Crystal; Space group; System; Method; Remark; Result
ZrC; Fm-3m; dissolved In, rich limits set by the pure elements or spontaneous vacancies, ignoring other compounds; PBEsol on r2SCAN geometries; the same calculation in r2SCAN missed its lab check; "equilibrium activation energy of diffusion by C vacancies, from its most stable site (Zr-rich) 3.28 eV; equilibrium activation energy of diffusion by C vacancies, from its most stable site (C-rich) 5.41 eV"
monoclinic HfO2; P21/c; Ca on Hf's site next to W on Hf's site, charge +1, spin 1/2, about C1 symmetry, nucleus: Ca with 7 O at 2.22 to 2.43 Å, part of the defect, 2.27 Å from the atom with the most spin; PBEsol on HSE06 geometries; this charge is never the stable one; "quadrupole coupling eQVzz/h of ⁴³Ca -1.60 MHz; net spin on the atom (in its Voronoi cell) 0.000 electrons"
Ge_Ti in Ti₅Si₃(0001) (Si/Ti-terminated, site depth 0.2 Å); -; -; RPBE on rescaled rev-vdW-DF2 geometries; "the same calculation in rev-vdW-DF2 missed its lab check on pure metals; a whole plane shifted sideways, so it may depend on the slab's size"; "substitution energy (Ge taken from solid Ge, Ti returned to solid Ti) 0.34 eV; segregation energy (from the like site 5.1 Å deep, negative if this site is favored) -2.07 eV"
amorphous indium gallium zinc oxide with an atomic ratio of In:Ga:Zn = 1:3:2; -; "Ga atom (neighbours O at 1.82, 1.85, 1.85 and 1.92 Å; nearest metal In at 3.01 Å; 4.56 Å from the defect) at an O vacancy with one H 2.4 Å away (charge 0; as H on metal; the missing O was bonded to 2 In, 1 Ga and 1 Zn; the metals nearest to the vacant site are In at 2.0 Å, In at 2.1 Å, Ga at 2.2 Å, Zn at 2.5 Å and Zn at 3.6 Å)"; LAK on r2SCAN geometries; "a learned potential made the glass; this form is never the stable one in HSE06"; "net s spin on the atom (in its PAW sphere) 0.007 electrons; net p spin on the atom (in its PAW sphere) 0.008 electrons; net d spin on the atom (in its PAW sphere) 0.001 electrons"
N-doped 180° (010) domain wall (N on the O site) in the polar orthorhombic Pca2_1 phase of ZrO₂; -; tetragonal order parameter of equal sign on both sides, polar layers in registry, charge q = -1, defect at (0.25, 0.25, 0.25) referred to the nonpolar parent cell, O site (CN 4), 54 Å² of wall per defect, wall moves by O shifting within its tetrahedral cation cage; LDA on r2SCAN+rVV10 geometries; "not checked against measurements; may be far too low, as this method favours a form midway through the step"; barrier for the same area of wall without the defect 0.174 eV
hydroxylated (0001) surface of α-quartz SiO₂ with 9.7 geminal silanol groups nm⁻²; -; etch step (*O)2Si(OH)2 + HCl(g) + H2O(g) → (*O)2SiCl(OH) + H2O(g) + H2O(g) (HCl replacing OH, with H2O as the proton's relay), 1.44 nm² supercell; HSE06-D3(BJ)//r2SCAN+rVV10; not checked against measurements; "reaction energy (from the separated reactants to the separated products) 0.41 eV; reaction energy (from the separated reactants to the adsorbed products, before desorption) -0.27 eV; desorption energy of both gaseous products 0.69 eV"
the reaction SiH4* + F* → SiH3* + HF* on Ir(211) precovered with 12.8 F per nm²; -; 1.09 nm² cell; optB88-vdW//rev-vdW-DF2; "not checked against measurements; the layer rearranges into a higher form than its reference, and a lower one may exist; a pose with a barely broken bond is lower; an adsorbed state may be short-lived; it may split as it lands; the products may have a lower form, or attract"; reaction energy (each species adsorbed separately) -1.07 eV
bare Pt(111); -; "surface Pt atom (bonded to 9 Pt, and to Cl of the adsorbate; level with the adsorbate-free surface's top heavy atom; one of 4 alike) beside the adsorbed product of the step TaCl5 → TaCl4* + Cl*, coverage 0.94 per nm²"; r2SCAN+rVV10; "the program warned about the relaxation's electronic state; the product may have lower forms"; "shortest bond length Pt-Pt 2.68 Å; longest bond length Pt-Pt 2.97 Å; bond length Pt-Cl (to the adsorbate) 2.47 Å"
HfSiO₄; I4₁/amd; substitutional Se impurity at the O site; r2SCAN meta-GGA; -; "unpaired electrons (charge +6) 0.0; unpaired electrons (charge +5) 1; unpaired electrons (charge +4) 0.0; unpaired electrons (charge +1) 1; unpaired electrons (charge 0) 0.0; unpaired electrons (charge -2) 0.0"
amorphous oxide of In and Zn in the atomic ratio 1:3; -; "O atom (bonded to 2 In and 1 Zn; 3.10 Å from the defect) at an O vacancy (charge 0; the missing O was bonded to 1 In and 3 Zn; nearest metals Zn at 1.6 Å, Zn at 1.8 Å, Zn at 1.8 Å, In at 2.6 Å and Zn at 3.1 Å)"; HSE06 on r2SCAN geometries; "such values missed their lab check; a learned potential made the glass"; quadrupole coupling C_Q of ¹⁷O 6.44 MHz
reaction TiI4(g) + 1/2 H2(g) + NH3(g) → TiN(s) + 4 HI(g); -; -; rev-vdW-DF2; this method missed its lab check, putting depositions too far uphill; "electronic reaction energy 1.51 eV; reaction free energy with each gas at 1 bar (200 °C) 0.28 eV; reaction free energy with each gas at 1 bar (300 °C) 0.11 eV; reaction free energy with each gas at 1 bar (400 °C) -0.06 eV"
amorphous oxide of In and Zn in the atomic ratio 5:1; -; "O atom (of a hydroxyl; neighbours Zn at 1.98 Å (which has 4 O), Zn at 2.12 Å (5 O), In at 2.21 Å (6 O); H at 1.026 Å; 1.03 Å from the defect) at interstitial H (charge +1; as a hydroxyl; nearest metals Zn at 2.5 Å, Zn at 2.5 Å, In at 2.7 Å, In at 2.7 Å and In at 2.8 Å), 1 eV line broadening, absolute energy scale set by the measured peak of ZnO"; r2SCAN with a full core hole; "such values missed their lab check; a learned potential made the glass"; "onset of the O K-edge absorption (where the cross-section reaches 0.25 Mb) 533.39 eV; centroid of the O K-edge absorption (over 528 to 548 eV) 539.56 eV; peak energy of the O K-edge absorption (1st of 2 peaks) 536.7 eV; peak energy of the O K-edge absorption (2nd of 2 peaks) 540.3 eV"
bare α-Al2O3(0001); -; reaction SiH2Cl2 → SiH2Cl* + Cl* (dissociative adsorption), cell area 1.37 nm²; transition-state theory on HSE06-D3(BJ)//r2SCAN+rVV10; r2SCAN+rVV10 missed its lab check on barriers; "log10 of the rate constant of crossing the barrier in s⁻¹ (from the adsorbed state, 100 °C) 9.3; log10 of the rate constant of crossing the barrier in s⁻¹ (from the adsorbed state, 200 °C) 9.9; log10 of the rate constant of crossing the barrier in s⁻¹ (from the adsorbed state, 300 °C) 10.3; log10 of the rate constant of crossing the barrier in s⁻¹ (from the adsorbed state, 400 °C) 10.6"
extra platinum atom in CH₂-bridged organosilicate glass (SiCOH) with a CH₂ bridge fraction of 0.25; -; q = -1 e, Fermi level in mid-gap, arithmetic mean over the global-minimum sites of the cells; HSE06 on r2SCAN geometries; "not checked against measurements; the glass is a bond-switching model"; solution energy (against a free Pt atom) -0.67 eV
the reaction Si3H8* → SiH3SiH2SiH2* + H* on Si-terminated tetragonal MoSi2(112) precovered with 1.8 C6H6 per nm²; -; 1.65 nm² cell; rev-vdW-DF2; "this method missed its lab check on clean surfaces' barriers; an adsorbed state may be short-lived"; reverse activation barrier from the separately adsorbed products 1.42 eV
OSG network (SiCOH) of composition Si₃₂C₁₆O₄₈H₃₂ whose bridging units are 25% CH₂; -; reaction Si-C + CH3OH → Si-OCH3 + H-C of one molecule with one Si-C bond, at one 1.84 Å bond picked for a low product, with the attacked Si bonded to 3 O and 1 C, and the leaving C to 2 H and 2 Si at angles of 106°, 111° and 117° to the bond, in the product; r2SCAN+rVV10; the glass is a bond-switching model; "Bader charge of the attacked Si 3.25 e; Bader charge of the leaving C -0.77 e; Bader charge of the molecule's O -1.41 e; Bader charge of the transferred H 0.05 e"
(2×2)-O_hcp/Ru(0001) at θ_O = 0.25; -; "C atom (bonded to 3 H and C; one of 8 alike) of intact adsorbed Hf(NEt2)4, surface coverage 0.57 nm⁻²"; RPBE ΔSCF on r2SCAN+rVV10 geometries; "not checked against measurements; the hole is probably overscreened in this small cell; a charge-transfer final state, so the main line may lie higher"; core-level C 1s binding-energy shift (relative to C bonded to 3 H and C in gaseous Hf(NEt2)4, after adding the adsorbate-free surface's work function) 0.20 eV
amorphous indium gallium zinc oxide with an atomic ratio of In:Ga:Zn = 1:3:6; -; "O atom (bonded to 2 In, 1 Ga and 1 Zn; 2.96 Å from the defect) at an O vacancy holding one H (charge +1; as H on metal; the missing O was bonded to 3 In and 1 Zn; nearest metals In at 2.2 Å, In at 2.5 Å, Zn at 2.5 Å, In at 2.5 Å and In at 3.0 Å)"; r2SCAN meta-GGA; "such values missed their lab check; a learned potential made the glass"; "quadrupole coupling C_Q of ¹⁷O 1.95 MHz; field-gradient asymmetry η 0.20"
Sr₅Ti₄O₁₃ in the Ruddlesden-Popper structure with lanthanum on strontium sites and scandium on titanium sites (1 La and 1 Sc in 2 formula units); -; energetically preferred among sampled configurations, mechanically free, P1 structure; r2SCAN+rVV10; not checked against measurements; "effective coordination number of La 9.6; largest displacement of La from its ideal site 0.05 Å; mean bond length of Ti 1.952 Å; shortest bond of Ti 1.911 Å; effective coordination number of Ti 5.9; largest displacement of Ti from its ideal site 0.12 Å"
amorphous In-Ga-Zn oxide (In:Ga:Zn = 1:4:1); -; "Ga atom (bonded to 4 O; 3.54 Å from the defect) at an O vacancy holding one H (charge +1; as H on metal; the missing O was bonded to 1 In and 3 Ga; nearest metals Ga at 1.9 Å, Ga at 2.1 Å, Ga at 2.5 Å, In at 2.5 Å and Ga at 3.2 Å)"; r2SCAN meta-GGA; "such values missed their lab check; a learned potential made the glass"; "quadrupole coupling C_Q of ⁷¹Ga 13.6 MHz; field-gradient asymmetry η 0.72"
Si-Si scission by F⁻(aq) (Si model cluster: SiF₃-SiH₂OH); -; associative attack at 1 molar etchant, with 3 more water molecules included explicitly; r2SCAN-D4/SMD//B3LYP-D4; "this method missed its lab check; the change with temperature is unreliable"; log10 of the Eyring rate per bond in s⁻¹ (80 °C, 1 mol/L of etchant) -0.3
(325̄1) twin interface in hcp Zr; -; -; LAK + Landauer transport; the same calculation in r2SCAN missed its lab check; "specific resistance 2.13 fΩ m²; mean electron reflection probability 50.4 %; Landauer conductance per area 0.2365 ×10¹⁵ S/m²"
the reaction Co(CO)4* → Co(CO)3* + CO* on Si-terminated CoSi2(111) precovered with 5.4 CH3 per nm²; -; 1.12 nm² cell; optB88-vdW//rev-vdW-DF2; "the same calculation in rev-vdW-DF2 missed its lab check on clean surfaces' barriers; the surface itself rearranges; only an estimate, as no saddle converged"; activation barrier from the adsorbed reactant 0.40 eV
Si(110), with one F on each top Si atom; -; etch step (*Si)(*SiF)2SiF + HCl(g) → (*Si)(*SiF)SiClF + *SiHF (HCl breaking the Si-Si chain bond), 1.25 nm² cell; r2SCAN+rVV10; not checked against measurements; "adsorption energy before reaction (negative if bound) -0.24 eV; reaction energy (from the separated reactants to the product) 0.09 eV"
bare p(2×2) buckled-dimer (100) surface of germanium modified by adding 18.8 oxygen atoms per square nanometer; -; recoil ejection of GeO from the surface, outward-normal kick to the whole GeO group incl. shared ligands, 3 Ge-O and 1 O-Ge bonds to the surface, Ge 1.11 Å below the highest atom, 1.28 nm² cell, 0 K, single trajectory at 18.21 eV recoil; r2SCAN molecular dynamics; -; "angle of its flight from the normal (as the GeO2 comes clear) 56 degrees; kinetic energy of its lateral motion (as the GeO2 comes clear) 1.01 eV; kinetic energy of its rotation and vibration (as the GeO2 comes clear) 1.30 eV; kinetic energy of the slab (as the GeO2 comes clear) 2.59 eV; largest displacement in the slab (as the GeO2 comes clear) 2.17 Å"
SiH₄* → SiH₃* + H* step on Ni-terminated δ-Ni₂Si(100), indexed with b < a < c, at an Si precoverage of 13.4 nm⁻²; -; supercell area of 1.05 nm²; harmonic transition-state theory on r2SCAN+rVV10//rev-vdW-DF2; "the same calculation in rev-vdW-DF2 missed its lab check on clean surfaces' barriers; the surface itself rearranges"; "log10 of the forward rate constant in s⁻¹ (200 °C) 7.5; log10 of the forward rate constant in s⁻¹ (300 °C) 8.2; log10 of the forward rate constant in s⁻¹ (400 °C) 8.7; log10 of the backward rate constant in s⁻¹ (300 °C, per site at unit coverages) -6.5; log10 of the reaction probability per collision from the gas (300 °C) -3.2"
low-density a-InGaZnO₄ model with ρ = 4.75 g·cm⁻³; -; "In atom (with a share of the trapped electrons; neighbours O at 2.14, 2.22 and 2.27 Å; nearest metal Ga at 3.00 Å; 1.71 Å from the defect) at an O vacancy holding one H (charge -1; as H on metal; the missing O was bonded to 2 In, 1 Ga and 1 Zn; nearest metals In at 1.7 Å, Ga at 2.0 Å, In at 2.4 Å, Zn at 2.7 Å and Zn at 3.4 Å)"; HSE06 on r2SCAN geometries; "such values missed their lab check, which had only other elements; a learned potential made the glass; it may ionize in a larger cell; metals trap two of the electrons, and in HSE06 such forms are almost never as stable as charge +1; the sign means little, as η is near 1"; "quadrupole coupling C_Q of ¹¹⁵In 327 MHz; field-gradient asymmetry η 0.94"
Cr at the coincidence interface of Mo(110) with β-Si3N4(0001); -; one solute atom per 1.05 nm², matched at 15:2 surface cells, rotated by 19.5°, Si3N4 strained by 3.6% and 1.5%; RPBE; "not checked against measurements; an idealized interface, with no sites tried inside the Si3N4"; segregation energy from a substitutional site in bulk Mo (negative if bound) (most stable site) -0.38 eV
4H-SiC(0001̄) slab whose top C atoms each carry one H; -; etch step (*Si)3CH + F(g) → (*Si)3C• + HF(g) (F• taking H), 0.98 nm² supercell; rev-vdW-DF2//r2SCAN+rVV10; "not checked against measurements; on the hexagonally stacked one of this polytype's two terraces"; "reaction energy (from the separated reactants to the separated products) -1.81 eV; reaction energy (from the separated reactants to the adsorbed products, before desorption) -2.27 eV; desorption energy of the gaseous product 0.47 eV"
amorphous In-Ga-Zn oxide (In:Ga:Zn = 1:1:2); -; "O atom (neighbours Zn at 1.87 Å (which has 3 O), Zn at 2.06 Å (4 O), In at 2.23 Å (5 O), In at 2.30 Å (5 O); 3.11 Å from the defect) at an O vacancy (charge +2; the missing O was bonded to 2 In and 2 Zn; nearest metals Zn at 2.3 Å, In at 2.3 Å, In at 2.4 Å, Zn at 2.9 Å and Zn at 3.2 Å), 1 eV broadening, energy scale calibrated to ZnO's measured peak"; LAK with a full core hole on r2SCAN geometries; "not checked against measurements; a learned potential made the glass; includes a lasting rearrangement of the glass"; "peak cross-section of the O K-edge absorption (1st of 4 peaks) 1.23 Mb; peak cross-section of the O K-edge absorption (2nd of 4 peaks) 0.80 Mb; peak cross-section of the O K-edge absorption (3rd of 4 peaks) 0.61 Mb; peak cross-section of the O K-edge absorption (4th of 4 peaks) 0.40 Mb"
Ga(CH₃)₃···Al(CH₃)₂F product complex formed by gas-phase ligand exchange between Ga(CH₃)₂F and Al(CH₃)₃; -; total electron spin 0; ωB97X-D3(BJ); -; "Ga-F distance (bond that the reaction breaks) 2.02 Å; Ga-F Mayer bond order (bond that the reaction breaks) 0.36; Al-C distance (bond that the reaction breaks) 2.18 Å; Al-C Mayer bond order (bond that the reaction breaks) 0.54; Ga-C distance (bond that the reaction forms) 2.14 Å; Ga-C Mayer bond order (bond that the reaction forms) 0.61"
F migration in bulk Rh; -; -; rev-vdW-DF2; the same calculation in r2SCAN missed its lab check; activation energy including any defect formation 2.37 eV